Within LDA+U+SOC, NiCuGe3O8 [Cm] (remark: doubtful: it includes the strain energy of another functional's geometry) is found to have a ΔH_mix relative to Ni2Ge3O8 (C2/m) and Cu2Ge3O8 (C2/m) of 0.620 meV atom⁻¹.